Calculated properties

PET-OMat-S (machine-learned potential) gives a sheet of ZrSeS (remark: doubtful: the cell and its end members may not have kept one structure) a mixing enthalpy ΔH_mix with respect to ZrS₂ and ZrSe₂ in the same 2D structure of 1.176 meV per atom.